Compound & Space group & Case & Theory & Remark & Result \\
\hline
K₂Pb₂Ge₂O₇ & #147 & - & r2SCAN & - & shear modulus (Hill average) 24.90 GPa; Young's modulus (Hill average) 63.15 GPa; elastic constant C11 102.2 GPa; elastic constant C12 40.63 GPa; elastic constant C13 19.86 GPa; elastic constant C33 62.75 GPa \\
Sc₃SiN & - & (100) film, about 9 Å thick (on the ordered crystal's own axes), with Ga for the outermost Sc & optB88-vdW & - & work function 4.12 eV \\
FePtCu₃ & #8 & - & PBEsol & - & net magnetic moment 0.58 μB/atom \\
HfNi₄Al₃ & #166 & - & HSE12 & - & density of states within about 0.4 eV of the Fermi level 0.338 states/eV per atom \\
Sc₅FeZn₄ & #123 & - & PBEsol & without LO-TO splitting & highest zone-center phonon frequency 295 cm-1 \\
Sb2STe2 & R-3m & sheet, 1 layer & rVV10 & - & formation energy -0.14 eV/atom \\
La6SbTe3S2 & C2/m & - & PET-OMat-S (machine-learned potential) & - & bulk modulus 58 GPa \\
Ta₃NbW₈ & #156 & Zr(Ta) (next to 3 Nb and 5 W), 1 in 12 & PBEsol & - & density of states within about 0.4 eV of the Fermi level 0.510 states/eV per atom \\